DFT results

optB88-vdW//rev-vdW-DF2 predicts that SiI3N(CH3)2 adsorbed on Si-terminated NbSi2(10-12) (remark: the same calculation in rev-vdW-DF2 missed its lab check) has an adsorption energy (negative if bound) of -1.10 eV and a formation energy (against CH4(g), NH3(g), SiH4(g), HI(g) and H2(g)) of -1.87 eV.
r2SCAN+rVV10 predicts that Gd-doped wurtzite Al0.75Sc0.25N with Gd on 16.7% of cation sites (σ = 0, single SQS configuration, Al28Sc12Gd8N48) (remark: not checked against measurements) has a lattice constant a of 3.352 Å and a lattice constant c of 5.103 Å.
r2SCAN meta-GGA gives gallium incorporated on the indium sublattice neighboring a missing indium atom in bixbyite indium oxide (#206) (in the most stable geometry along its diffusion pathway) (remark: a rival form or path lies close; not checked against measurements) a lowest principal value of the elastic dipole (positive if it expands the crystal) (charge -3, Fermi level at the valence band top) of -5.7 eV, a middle principal value of the elastic dipole (positive if it expands the crystal) (charge -3, Fermi level at the valence band top) of -1.2 eV and a highest principal value of the elastic dipole (positive if it expands the crystal) (charge -3, Fermi level at the valence band top) of -0.5 eV.
ωB97X-D3(BJ) gives gaseous RuH2(CO)3 (name: tricarbonyldihydridoruthenium) a zero-point energy of 1.114 eV.
transition-state theory on r2SCAN+rVV10 predicts that MoCl5 adsorbed on a full inhibitor layer of acetic acid (bound by AcOH + OH* → C2H3O2* + H2O; 5.4 per nm²) on a-Al2O3 with a surface OH coverage of 7.2 per nm² (1.11 nm² supercell, gas pressure 10 Pa) (remark: not checked against measurements; one patch of a glass that a learned potential made; the reference layer relaxed to a lower form; the slab has a lower form; with estimated vibrations) has a log10 of the equilibrium fractional coverage by the intact molecule, ignoring reactions (400 °C) of -6.5.
DFT-LDA gives monoclinic Hf0.5Zr0.5O2 (P21/c) with 6.25% of its metal sites occupied by Ge and 3.12% of its O sites empty, the vacancies being uncompensated (σ = 0, single SQS configuration, Hf15Zr15Ge2O62) (remark: not checked against measurements) an energy relative to the polar Pca21 phase of -24.8 meV per formula unit.
r2SCAN-D4//ωB97X-D3(BJ) predicts that the gas-phase dissociative electron attachment e⁻ + Nb(NtBu)Cl2 → NbCl2⁻ + NtBu (remark: not checked against measurements; a ground state's spin is unsure) has a thermochemical threshold energy at 0 K of 4.36 eV.
RPBE//rev-vdW-DF2 gives the reaction W(N(CH3)2)2* → W(CH3NCH2)(N(CH3)2)* + H* on Si-terminated tetragonal WSi2(112) (remark: this method puts whole depositions too far uphill) a reaction energy (each species adsorbed separately) of -0.38 eV.
rev-vdW-DF2 gives Br in place of one Si atom 4.5 Å below the Si-terminated hexagonal MoSi2(10-11) surface (remark: this method missed its lab check on pure metals) a substitution energy (Br taken from gaseous HBr minus ½ H2, Si returned to solid Si) of 4.05 eV.
r2SCAN+rVV10 predicts that polar orthorhombic (Pca21) HfO2 with Sc on 3.12% of the cation sites and H on 1.56% of the anion sites (stress-free, one quasi-random Hf31ScO63H cell) has a mean static permittivity (at fixed strain) of 20.8, a static permittivity along the long axis a (at fixed strain) of 18.5, a static permittivity along b (at fixed strain) of 22.3 and a static permittivity along the polar axis c (at fixed strain) of 21.4.
transition-state theory on ωB97M-V//PBE0-D3(BJ) predicts that the gas-phase reaction SiH3(OEt) → SiH3(OH) + C2H4 (remark: not checked against measurements) has a log10 of the high-pressure rate constant in s⁻¹ (200 °C) of -15.5, a log10 of the high-pressure rate constant in s⁻¹ (300 °C) of -10.4 and a log10 of the high-pressure rate constant in s⁻¹ (400 °C) of -6.8.
r2SCAN on HSE06 geometries predicts that a platinum interstitial defect in beta-silicon nitride (charge -1, spin 1/2, about C3h symmetry, nucleus: N with 3 Si at 1.72 to 1.76 Å, 2.93 Å from the atom with the most spin, mean of 6 alike) (remark: this charge is never the stable one; in a test radical the isotropic part was over 25% off the all-electron value) has an isotropic ¹⁴N hyperfine coupling a of 7.13 MHz and an axial ¹⁴N hyperfine coupling b (A∥ = a + 2b) of 1.64 MHz.